Task: estimate the r²SCAN result for the strontium vanadium oxide SrV$_{4}$O$_{9}$ in P4/n.
Answer: incompressibility 55 GPa

Q: What does HSE06 give for LaTa7O19 in P-6c2?
A: The calculated energy band gap is 4.75 eV.

Task: estimate the r²SCAN result for tetragonal barium molybdate.
Answer: G-modulus 26 GPa and Young modulus 68 GPa

Q: What does r²SCAN give for the barium chromium oxide Ba$_{3}$CrO$_{6}$ in Cmc2$_{1}$?
A: The ε$_{s}$ is 11.2.

Q: What does r2SCAN+rVV10 give for the mercury cadmium telluride HgCd$_{3}$Te$_{4}$ in P$\bar{4}$3m?
A: The G-modulus is 13 GPa and the Young modulus is 37 GPa.

Q: What does r²SCAN give for PdGeF$_{6}$ in R$\bar{3}$?
A: The theoretical density is 4.87 g/cm^3, the E$_{hull}$ (compound itself excluded from the hull) is -86 meV atom⁻¹ and the atomisation energy per atom is 3.85 eV atom⁻¹.

Task: estimate the r²SCAN result for MgHgSi$_{2}$As$_{4}$ in I$\bar{4}$.
Answer: mean atomic volume 23.7 Å³/atom

Q: What does r²SCAN give for Mg$_{3}$Mn$_{5}$O$_{4}$(BO$_{3}$)$_{4}$ in P1?
A: The E$_{f}$ is -2.50 eV atom⁻¹.

Q: What does an optimally tuned hybrid with spin-orbit coupling give for Ag4(SO4)Te in P213?
A: The calculated energy band gap is 2.09 eV.

Q: What does r2SCAN+rVV10 give for the (201) surface of Tl3S2 in Pm?
A: The surface energy is 0.35 J/m^2.

Task: estimate the r²SCAN result for Ag$_{2}$CdSnSe$_{3}$S in Cm.
Answer: theoretical density 5.48 g/cm^3, E$_{hull}$ (compound itself excluded from the hull) 3 meV atom⁻¹ and atomisation energy per atom 3.00 eV atom⁻¹

Task: estimate the r2SCAN+U result for the lithium yttrium nickel fluoride LiYNiF$_{6}$ in P4$_{2}$nm (remark: the magnetic order is undecided).
Answer: largest site-resolved magnetic moment 1.76 μB, magnetic polarization J 0.21 T and energy of the lowest non-ferromagnetic order relative to the ferromagnetic state 0.0 meV per magnetic atom

Task: estimate the HSE06 result for ZnAl$_{4}$As$_{4}$Se in R3m.
Answer: calculated minimum direct energy gap 2.44 eV, theoretical density 3.98 g/cm^3 and E$_{hull}$ (compound itself excluded from the hull) 5 meV atom⁻¹

Q: What does r2SCAN+rVV10 give for the bismuth scandium sulfide Bi$_{3}$ScS$_{6}$ in R$\bar{3}$?
A: The κ$_{ph}$,a (300 K, r2SCAN BTE) is 1.42 W/m·K, the b-axis lattice thermal conductivity at 300 K from the Boltzmann transport equation with r2SCAN is 1.42 W/m·K, the κ$_{ph}$ ∥ c (300 K, BTE, r2SCAN) is 1.25 W/m·K, the MFP below which phonons contribute 50% of κ$_{lat}$ at 300 K (r²SCAN, BTE) is 45.2 nm, the isotope-pure κ$_{ph}$ at T = 300 K, averaged over directions (BTE, r2SCAN) is 1.36 W/m·K and the τ$_{4ph}$⁻¹/τ$_{tot}$⁻¹ for heat-carrying modes (r2SCAN-BTE, T = 300 K) is 10.0 %.

Task: estimate the r²SCAN result for intermetallic Ti$_{5}$Rh$_{6}$Cu in Immm.
Answer: incompressibility 204 GPa

Q: What does r2SCAN+rVV10 give for a (001)-oriented Re$_{2}$Se$_{3}$S surface in P$\bar{1}$?
A: The IP is 5.54 eV.

Task: estimate the r²SCAN result for Li6WO6 in R-3 (no spin).
Answer: theoretical density 4.37 g/cm^3 and atomisation energy per atom 4.96 eV atom⁻¹

Q: What does Boltzmann equation in r2SCAN give for B3 beryllium selenide?
A: The ratio of coherence conductivity κ$_{c}$ to total lattice thermal conductivity κ$_{L}$ at 300 K (BTE with the r2SCAN functional) is 0.00 %, the lattice thermal conductivity anisotropy ratio κ$_{max}$/κ$_{min}$ at 300 K (BTE, r2SCAN) is 1.00, the lowest directional κ$_{L}$ at 300 K (r2SCAN, phonon BTE) is 100.19 W/m·K, the mean relative phonon linewidth at 300 K (BTE, r2SCAN) is 0.20 % and the directionally averaged lattice contribution to the thermal conductivity at 300 K (DFT, r2SCAN) is 100.2 W/m·K.

Task: estimate the derived from AMSET without the carriers' screening of phonons (r2SCAN's bands fitted to HSE06's, with spin-orbit coupling), and from the phonons' Boltzmann equation (r2SCAN+rVV10) result for TeSe3O in P1.
Answer: peak n-type ZT at 600 K with the lattice thermal conductivity scaled from 300 K 0.449

Task: estimate the the Boltzmann equation for a metal (on r2SCAN's electron-phonon coupling, with PBEsol's spin-orbit correction) result for Hf$_{3}$InC$_{2}$ MAX phase.
Answer: electron MFP at 300 K (r²SCAN, incl. SOC correction if any) 12.8 nm, resistivity due to phonon scattering at 300 K, calculated with the r2SCAN functional and any correction for spin-orbit interaction 18.72 μΩ-cm, r2SCAN square-wire resistivity ρ (w = 8 nm, T = 300 K, any SOC correction included) 26.2 μΩ-cm, Drude transport lifetime τ$_{tr}$ at T = 300 K 20.4 fs, r2SCAN electrical resistivity anisotropy ratio (max/min, including any SOC correction) 7.18 and electrical resistivity due to phonon scattering at 300 K in the direction of highest conductivity (r²SCAN plus any spin-orbit coupling correction) 13.35 μΩ-cm

Q: What does r²SCAN give for Cd4BeSe5 in I-4?
A: The theoretical density is 5.46 g/cm^3, the E$_{hull}$ (compound itself excluded from the hull) is 19 meV atom⁻¹ and the atomisation energy per atom is 2.85 eV atom⁻¹.

Q: What does r²SCAN give for intermetallic Y$_{4}$ZrRh$_{5}$ in P4/mmm?
A: The E$_{f}$ is -0.87 eV atom⁻¹.

Q: What does HSE06+D3 give for Si$_{2}$Se in Pmmn?
A: The E$_{f}$ is -0.10 eV atom⁻¹.

Q: What does r2SCANh give for TiMoN2 in Pmmn?
A: The E$_{f}$ is -1.20 eV atom⁻¹.